Mo2OsTa3 in Cmmm by r²SCAN -> net spin moment 0.00 Bohr magnetons per atom
Nb5O15Sr4 in C2/c by r²SCAN -> net spin moment 0.00 Bohr magnetons per atom